First-principles data

## Si0.5Ge0.5(100)-(2×1) at 1 ML H coverage (one H on each dimer atom), band of the antisymmetric Hf-N stretch of N bonded to two C and Hf (mixed with the rock of CH3 bonded to N; symmetric N-C stretch of CH3 bonded to N; 2 modes per cell) at the reacting site after the step Si-H* + Hf(NMe2)4 → Si-Hf(NMe2)3* + HNMe2, lateral cell size 1.2 nm²
DFT (PBEsol) results
remark: one random arrangement of the alloy; the product may have lower forms
mean length of the bonds involved in the stretch: 2.005 Å

## Q³ α-cristobalite SiO2(101) surface (4.9 SiOH nm⁻²), band of the O-H stretch of OH bonded to Ta (one mode per cell) at the reacting site after the step Ta-O-H* + HfCl4 → Ta-O-HfCl3* + HCl (earlier: TaCl5 binds at O-H and loses Cl as HCl, then H2O replaces the grafted group's Cl with OH, releasing HCl (four times)), lateral cell size 1.6 nm²
r2SCAN+rVV10 results
remark: not checked against measurements; the product may have lower forms
IR band intensity per simulation cell (electric field along the surface normal): 29 km/mol

## MoSi2 (space group I4/mmm), interstitial F, most stable site, F taken from HF with release of H2
PBEsol on rescaled r2SCAN geometries results
remark: not checked against measurements
solution energy without ZPE correction: 5.33 eV
ZPE-corrected solution energy (ZPE from r2SCAN): 5.29 eV

## amorphous Ga2O3, O atom (neighbours Ga at 1.76 Å (which has 4 O), Ga at 1.78 Å (4 O)), defect-free, quenched sample 5, 1 eV broadening, energy scale calibrated to ZnO's measured peak
LAK with a full core hole on r2SCAN geometries results
remark: such values missed their lab check; a learned potential made the glass
E_onset (O K-edge, σ = 0.25 Mb): 531.61 eV
O K-edge XAS intensity-weighted average energy (IWAE, 528–548 eV): 538.30 eV
location of the 1st of 2 maxima in the O K-edge absorption cross-section: 534.4 eV
hν at the 2nd of 2 O K-edge absorption maxima: 541.8 eV

## monoclinic zirconia (space group No. 14), nitrogen incorporated on the oxygen sublattice (N_O), at the O site with 3 Zr neighbors (average distance 2.09 Å), spin moment 1 μB in the +4 charge state and 0 μB in the +3 charge state, with the +4 charge state in a metastable structure
DFT (r2SCAN) results
remark: it has rearranged away from the named sites; one charge is never the lowest (negative U); the spin is unsure; such barriers missed their lab check, and real ones can be far lower
ΔEb for electron capture, q = +4 (classical, from potential energy curves along the configuration coordinate): 1.39 eV

## gas-phase ligand-exchange reaction TiH2Cl2 + SiH4 → TiH3Cl + SiH3Cl
collision-limit rate theory on CCSD(T)//ωB97X-D3(BJ) results
remark: not checked against measurements; no saddle was found, and the real rate may be far lower; the pair may lose H2 instead; one step's saddle wasn't found in DFT
log10 of an upper limit on the rate constant (cm³ molecule⁻¹ s⁻¹) at 100 °C in the high-pressure limit: -27.2
log10 of an upper limit on the rate constant (cm³ molecule⁻¹ s⁻¹) at 200 °C in the high-pressure limit: -23.3
log10 of an upper limit on the rate constant (cm³ molecule⁻¹ s⁻¹) at 300 °C in the high-pressure limit: -20.7
log10 of an upper limit on the rate constant (cm³ molecule⁻¹ s⁻¹) at 400 °C in the high-pressure limit: -18.9

## α-quartz GeO2 (space group P3121), Al on Ge's site next to Si on Ge's site, charge 0, spin 1/2, about C1 symmetry, nucleus: Si with 4 O at 1.60 to 1.63 Å, part of the defect, 3.48 Å from the atom with the most spin
r2SCAN on HSE06 geometries results
remark: HSE06, which gave the structure, may spread the hole too far; the isotropic part lacks core polarization
isotropic HFCC of ²⁹Si: 3.15 MHz
anisotropic HF interaction constant b for ²⁹Si (defined by A∥ = a + 2b): -0.33 MHz

## gas-phase dissociative electron attachment e⁻ + CoH(iPr-amd) → CoH⁻ + iPr-amd, iPr-amd: N,N'-diisopropylacetamidinato
B2GP-PLYP-D3(BJ)//ωB97X-D3(BJ) results
remark: not checked against measurements; a ground state's spin is unsure
minimum energy thermochemically required for the reaction at 0 K: 3.54 eV

## β-Si3N4(0001) with respective NH2 and NH surface densities of 6.0 and 6.0 nm⁻², reaction N-H* + Ga(NMe2)3 → N-Ga(NMe2)2* + HNMe2 (first ligand exchange), periodic cell with a 1.50 nm² cross section
transition-state theory on rev-vdW-DF2//r2SCAN+rVV10 results
remark: r2SCAN+rVV10 missed its lab check on barriers; the products lie above the transition state
log10 of the rate constant (s⁻¹) for reaction from the adsorbed state at 100 °C: 6.7
log10 of the rate constant (s⁻¹) for reaction from the adsorbed state at 200 °C: 8.0
log10 of the rate constant (s⁻¹) for reaction from the adsorbed state at 300 °C: 8.8
log10 of the rate constant (s⁻¹) for reaction from the adsorbed state at 400 °C: 9.4

## alpha-Al2O3 (space group R-3c), C on Al's site next to Si on Al's site, in its lowest form at each charge
DFT (r2SCAN) results
remark: the supercell may bias an open shell's anisotropy; not checked against measurements
lowest diagonal component of the elastic dipole tensor in its principal axes, for charge state +1 and a Fermi level at the valence band edge (positive if it swells the crystal): -15.0 eV
elastic dipole P_mid (intermediate eigenvalue, positive for outward expansion of the crystal), charge +1, EF = VBM: -15.0 eV
maximum eigenvalue of the elastic dipole tensor Pij for q = +1 and EF = E_VBM (positive = expansive): 9.2 eV

## cubic yttrium oxide (space group No. 206), complex of an yttrium vacancy and an oxygen vacancy (V_Y–V_O), charge -2, spin 1/2, on the Y site with 6 O at a mean 2.28 Å, about C1 symmetry, nucleus: Y with 5 O at 2.11 to 2.34 Å, 3.7 Å from the atom with the most spin
DD-PBE0 on HSE06 geometries results
N↑ − N↓ in the atom's Voronoi cell: 0.135 electrons

## RuAl(110) + 4.0 O/nm² (adsorbed on the bare surface), lateral cell area of 1.00 nm²
RPBE//r2SCAN+rVV10 results
remark: a rebuilt layer, which a real surface needn't reach; r2SCAN+rVV10 missed its lab check on level shifts; r2SCAN+rVV10's magnetism here may be an artefact
work function (WF): 4.46 eV
Δφ vs. the unmodified surface: -0.12 eV

## amorphous indium-zinc oxide (5:1 In:Zn), In atom (bonded to 5 O and 1 H; to 5 O without the defect; 1.90 Å from the defect) at interstitial H (charge -1; as H on metal; nearest metals In at 1.8 Å, In at 1.9 Å, Zn at 2.2 Å, Zn at 3.5 Å and In at 3.5 Å)
LAK on r2SCAN geometries results
remark: such values missed their lab check, which had only other elements; a learned potential made the glass; usually not the lowest form at this charge
QCC C_Q for In-115: -212 MHz

## aqueous conversion of [Sc(C6H5O2)(H2O)6]²⁺ (pentagonal bipyramidal, singlet, ligand bound by 1 phenolic O, protonated at phenolic O) to [Sc(C6H5O2)(H2O)7]²⁺ (dodecahedral, singlet, ligand bound by 1 phenolic O, protonated at phenolic O), balanced by liquid water; ligand, in any protonation state: catecholate
PBE0-D3(BJ)/SMD//B3LYP-D4 with no outer waters results
remark: not checked against measurements
ΔG° at 25 °C: 16.6 kJ mol⁻¹

## layered hexagonal (held flat) AlN with Dy on 25% of the cation sites, stress-free, one quasi-random Al36Dy12N48 cell
HSE06 on r2SCAN+rVV10 geometries results
remark: not checked against measurements
relative energy with respect to the wurtzite phase: 247.7 meV per formula unit

## As dangling bond backed by two Ga and one As, near the Al2O3/As-terminated GaAs(001) interface, 1.6 Å into the GaAs from interface 2, the lower As-terminated (001) face of GaAs against Al2O3, total charge 0, reaction: As-H + H′2 → As-H′ + HH′
r2SCAN+rVV10 results
remark: one path at one site in one model; an end point may not be fully relaxed; more than one step, with one saddle converged; the path dips below its end; not checked against measurements
back-reaction barrier, Eb,rev: 0.67 eV